Simulation summary

PBE run on B20 cobalt monogermanide in P213, Ga(Ge), 1 out of 16 (remark: doubtful: it includes the strain energy of another functional's geometry) finished: substitution energy E_sub = -0.20 eV
PBEsol run on (110) YInN2 surface in P4/mmm, film 4.8 angstroms in thickness finished: γ_surf = 0.91 J m⁻²
PBEsol run on CdHgSeTe in R3m, Al substituting for Cd, 1 in 7 finished: unit cell dimension a = 4.471 Å, lattice parameter c = 21.74 Å, ⟨d⟩ from the doped site to its 4 NNs = 2.520 Å, volume change per atom = -0.242 %
LDA run on ThNi, slab cut parallel to the (100) plane, ~14 Å thick, outermost Th replaced by Zr finished: DOS within ~0.2 eV of EF = 1.053 states/eV per atom
LDA run on TiTaNbC3 in I4mm, neutral Ti vacancy, 30-atom cell finished: DOS within ~0.4 eV of EF = 0.274 states/eV per atom
LDA run on Si2N2O, (110) film, about 14 Å thick, with P for the outermost N finished: average nearest-neighbour interatomic distance = 1.687 Å, thickness excluding van der Waals radii = 13.98 Å, nearest-neighbour separation between a substitutional atom and the host film = 2.099 Å
PBE run on ordered Hf0.5Zr0.5S2, V(S)⁰ (next to 2 Hf and 1 Zr) in a sheet, 36-atom host supercell finished: WF = 5.08 eV
HSE06@PBE run on MgCdHgTe3 in Imm2, (010) surface, 9.2 Å film finished: computed direct gap Eg,dir = 1.989 eV
PBEsol run on La2TaNbO8 in C2 finished: computed energy gap = 3.70 eV
PBE+D3(BJ) run on ZrSeTe in P3m1, nanosheet, 3L (remark: doubtful) finished: WF = 4.88 eV
SevenNet-l3i5+D3(BJ) (machine-learned potential) run on H8AsPF2 in Cm finished: energy relative to the composition-weighted average of H4PF and H4AsF in their P63mc forms = -0.365 meV atom⁻¹
PBE run on (11-20) ordered SnSe0.5Te0.5 surface in R-3m, film 10.8 angstroms in thickness (remark: doubtful: it includes the strain energy of another functional's geometry) finished: γ_surf = 0.31 J m⁻²